| compound | space group | system | theory | CBM effective mass [mₑ] |
|---|---|---|---|---|
| InLiH2F2 | R3m | - | mBJ | 0.76 |
| α-cadmium sulfate | - | - | r2SCAN | 0.43 |
| MoWS4 | - | sheet, +4.5% uniaxial strain in its plane, at right angles to a shortest lattice vector, other dimensions held | GFN1-xTB (tight binding) | 0.45 |
| BaMg3Al2Nb2O12 | I4mm | - | PBEsol | 0.53 |
| TlPbI2Br | P4/mmm | - | PBEsol | 0.14 |
| Cs4CdPb3Br12 | Im-3m | - | LAK | 0.32 |
| Ga8TeSe7 | P3m1 | -0.8% equibiaxial strain in (0001) | PBE+D3(BJ) | 0.11 |
| InGa3Se2S2 | P3m1 | - | optB88-vdW | 0.13 |